Calculated properties

Pd2Au3Cu intermetallic (space group C2/m, No. 12), neutral point defect Au(Cu), relative to the pure elements, supercell of 36 atoms; HSE (remark: doubtful: it includes the strain energy of another functional's geometry); defect formation enthalpy ΔHf: 0.31 eV
Sc6ZnAl5 intermetallic (space group Cmmm, No. 65), neutral point defect V(Sc) (14-fold site), relative to the pure elements, supercell of 36 atoms; r²SCAN; defect formation enthalpy ΔHf: 1.82 eV
NaSrAs (sodium strontium arsenide) (space group F-43m, No. 216), neutral point defect V(Sr), relative to the pure elements, supercell of 24 atoms; HSE (remark: doubtful: it includes the strain energy of another functional's geometry); defect formation enthalpy ΔHf: 4.62 eV
Sr2Ag3GaAl4 intermetallic (space group P-4m2, No. 115), neutral point defect Ar(i), relative to the pure elements, supercell of 30 atoms; GGA-PBEsol; defect formation enthalpy ΔHf: 4.04 eV
GeIrSe (space group P-1, No. 2), neutral point defect V(Se), relative to the pure elements, supercell of 36 atoms; PET-OMat-S+D3(BJ) (machine-learned potential); defect formation enthalpy ΔHf: 3.62 eV
Ti6Bi2As (titanium bismuth arsenide) (space group P31m, No. 157), neutral point defect V(Bi), relative to the pure elements, supercell of 27 atoms; GGA-PBEsol; defect formation enthalpy ΔHf: 2.95 eV
PtPd6Au intermetallic (space group P4/mmm, No. 123), neutral point defect V(Pd) (next to 2 Au, 8 Pd and 2 Pt), relative to the pure elements, supercell of 32 atoms; PET-OMAD-S (machine-learned potential); defect formation enthalpy ΔHf: 1.36 eV
ZrTi6Sn4 intermetallic (space group R-3m, No. 166), neutral point defect Sn(i), relative to the pure elements, supercell of 33 atoms; WC (remark: doubtful: it includes the strain energy of another functional's geometry); defect formation enthalpy ΔHf: 3.03 eV
AsFrH (space group C2/m, No. 12), neutral point defect F(i), relative to the pure elements, supercell of 36 atoms; GGA-PBEsol; defect formation enthalpy ΔHf: -3.61 eV
Ca5MgGa2 intermetallic (space group Fmmm, No. 69), neutral point defect V(Ga), relative to the pure elements, supercell of 32 atoms; LDA (remark: doubtful: it includes the strain energy of another functional's geometry); defect formation enthalpy ΔHf: 1.39 eV
Rb2ScInBr6 (rubidium scandium indium bromide) (space group R-3, No. 148), neutral point defect V(Rb), relative to the pure elements, supercell of 30 atoms; HSE; defect formation enthalpy ΔHf: 4.07 eV
W2TiVO8 (tungsten titanium vanadium oxide) (space group P2/m, No. 10), neutral point defect v(O) (next to 2 Ti and 1 W), relative to the pure elements, supercell of 24 atoms; GGA-PBEsol (remark: not the ground state; doubtful); defect formation enthalpy ΔHf: 6.13 eV
TaNbP2 (space group Pc), neutral Ta-on-P antisite (site 2 of 2), 32-atom cell, from the pure elements; r²SCAN; defect formation enthalpy ΔHf: 5.67 eV
Ti2CrRh intermetallic (space group P4/mmm, No. 123), neutral point defect V(Cr), relative to the pure elements, supercell of 32 atoms; r2SCAN+rVV10; defect formation enthalpy ΔHf: 1.85 eV
CrPt2 intermetallic (space group Fmmm, No. 69), neutral point defect Cr(Pt), 36-atom simulation cell, Cr-rich chemical potentials; GGA-PBEsol (remark: doubtful: it relaxed to a cell whose proportions differ from the given one's by over 8%); defect formation enthalpy ΔHf: 0.34 eV
YIr6Ge3Si (space group P-6m2), neutral Ge vacancy, 33-atom cell, from the pure elements; r²SCAN; defect formation enthalpy ΔHf: 3.22 eV
MgPt6Al intermetallic (space group P4/mmm, No. 123), neutral point defect V(Pt) (next to 4 Mg and 8 Pt), relative to the pure elements, supercell of 32 atoms; HSE (remark: doubtful: it includes the strain energy of another functional's geometry); defect formation enthalpy ΔHf: 2.25 eV
Hf6ZrNbN8 (hafnium zirconium niobium nitride) (space group Cm, No. 8), neutral point defect V(N) (site 7 of 8), relative to the pure elements, supercell of 48 atoms; GGA-PBEsol; defect formation enthalpy ΔHf: 3.34 eV
IrPdCuGa intermetallic (space group F-43m, No. 216), neutral point defect V(Pd), relative to the pure elements, supercell of 32 atoms; r2SCAN+D3(BJ); defect formation enthalpy ΔHf: 1.44 eV
Na4AgI5 (sodium silver iodide) (space group R-3m, No. 166), neutral point defect V(I) (site 1 of 3), relative to the pure elements, supercell of 30 atoms; r²SCAN; defect formation enthalpy ΔHf: 4.01 eV
Sc2HfZr4Ti intermetallic (space group P4/mmm, No. 123), neutral point defect O(i), relative to the pure elements, supercell of 32 atoms; HSE (remark: doubtful: it includes the strain energy of another functional's geometry); defect formation enthalpy ΔHf: -6.13 eV
AsGa6P4Sb (space group C222, No. 21), neutral point defect As(P) (site 2 of 2), relative to the pure elements, supercell of 48 atoms; PET-OMAD-S (machine-learned potential); defect formation enthalpy ΔHf: 0.13 eV
RuCoCu2Al6 (space group P3m1), neutral Al-on-Ru antisite, 40-atom cell, from the pure elements; AM05 (remark: doubtful: it includes the strain energy of another functional's geometry); defect formation enthalpy ΔHf: 1.49 eV
Al4Ti3C6 (aluminum titanium carbide) (space group R-3m, No. 166), neutral point defect Al(Ti) (site 1 of 2), relative to the pure elements, supercell of 52 atoms; BEEF-vdW (remark: doubtful: it includes the strain energy of another functional's geometry); defect formation enthalpy ΔHf: 3.10 eV
NbPtS3Se (space group Pm, No. 6), neutral point defect V(S) (site 1 of 3), relative to the pure elements, supercell of 24 atoms; r2SCAN+D3(BJ); defect formation enthalpy ΔHf: 1.26 eV
ordered In0.25Ga0.75As (space group Pm, No. 6), neutral point defect In(i), relative to the pure elements, supercell of 32 atoms; PBEsol+D3 (remark: doubtful: it includes the strain energy of another functional's geometry); defect formation enthalpy ΔHf: 1.98 eV
TiTaCu2Ge4 (titanium tantalum copper germanide) (space group P4mm, No. 99), neutral point defect V(Ta), relative to the pure elements, supercell of 32 atoms; AM05 (remark: doubtful: it includes the strain energy of another functional's geometry); defect formation enthalpy ΔHf: 2.33 eV
Y3InN2 (yttrium indium nitride) (space group P63/mmc, No. 194), neutral point defect Y(i), relative to the pure elements, supercell of 36 atoms; MACE-MPA-0 (machine-learned potential); defect formation enthalpy ΔHf: 1.53 eV
SnGeSi14 (space group R3m), neutral Si vacancy (site 7 of 14), 48-atom cell, from the pure elements; GGA-PBEsol (remark: doubtful: it relaxed to a cell whose proportions differ from the given one's by over 8%); defect formation enthalpy ΔHf: 3.19 eV
Fe3Co4NiB4 (iron cobalt nickel boride) (space group Cmm2, No. 35), neutral point defect Ni(Fe) (next to 4 B, 8 Co, 2 Fe and 1 Ni), relative to the pure elements, supercell of 36 atoms; HSE (remark: doubtful: it includes the strain energy of another functional's geometry); defect formation enthalpy ΔHf: 0.31 eV
HfTi7N4 (space group Imm2), neutral N vacancy (site 3 of 3), 36-atom cell, from the pure elements; r²SCAN; defect formation enthalpy ΔHf: 4.47 eV
Sr2PtH4 (strontium platinum hydride) (space group I4/mmm, No. 139), neutral point defect Pt(i), relative to the pure elements, supercell of 35 atoms; r²SCAN; defect formation enthalpy ΔHf: -0.29 eV